compound & symmetry & system & functional & surface energy σ [J m⁻²] \\
\hline
Si2CGe & P3m1 & (11-20) surface, 6.9 Å film & PBE & 0.28 \\